Computed values

## Y,Mo-codoped polar orthorhombic ZrO$_{2}$ (Pca2₁) with 6.25% Y and 3.12% Mo on the cation sites, σ = 0, single SQS configuration, Zr$_{29}$Y$_{2}$MoO$_{64}$
r2SCAN+rVV10 results
mean Bader charge on Y atoms: 2.25 e
mean Bader charge on Zr atoms: 2.69 e
mean Bader charge on Mo atoms: 2.85 e
mean Bader charge on O atoms: -1.33 e